1. fluorinated bixbyite Y2O3(111), with 3.1 F per nm², reaction Y* + 3 F* + SiH4(g) → Y vacancy + YHF2(g) + SiH3F(g) at a top Y atom (originally bonded to 3 O and 3 F), 1.94 nm² cell: RPBE//r2SCAN+rVV10 (remark: r2SCAN+rVV10 missed its lab check on which materials etch) overall reaction energy per atom removed 7.40 eV
2. 2H-WSe2 (space group P63/mmc) with Zr replacing 4.17% of the W atoms (6.7×10²⁰ cm⁻³), neutral dopants periodically arranged in the layered bulk, cell fixed to the undoped r2SCAN+rVV10 one, spin-orbit interaction omitted: LAK on r2SCAN+rVV10 geometries (remark: not checked against measurements) shift of the valence band edge on doping (aligned at the host's cores) 0.141 eV, spectral weight kept by the valence band edge 86 %, share of the valence band edge on Zr 4.3 %, shift of the conduction band edge on doping (aligned at the host's cores) 0.047 eV, spectral weight kept by the conduction band edge 96 %, share of the conduction band edge on Zr 0.5 %
3. reaction HfNI* + H* → HfN* + HI* on Hf/N-terminated HfN(100): harmonic transition-state theory on optB88-vdW//rev-vdW-DF2 (remark: the same calculation in rev-vdW-DF2 missed its lab check on barriers; freeing the products takes more than this barrier; the path's real top is probably higher; only an estimate, as no saddle converged; a reactant or product has no intact minimum) log10 of the forward rate constant in s⁻¹ (200 °C, per site at unit coverages) -16.5, log10 of the forward rate constant in s⁻¹ (300 °C, per site at unit coverages) -11.5, log10 of the forward rate constant in s⁻¹ (400 °C, per site at unit coverages) -8.0
4. α-quartz SiO2 (space group P3221), Mg on Si's site next to S on O's site, in its lowest form at each charge: DFT-r2SCAN (remark: not checked against measurements) lowest principal value of the elastic dipole (positive if it expands the crystal) (charge -2, Fermi level at the valence band top) 3.8 eV, middle principal value of the elastic dipole (positive if it expands the crystal) (charge -2, Fermi level at the valence band top) 6.1 eV, highest principal value of the elastic dipole (positive if it expands the crystal) (charge -2, Fermi level at the valence band top) 15.2 eV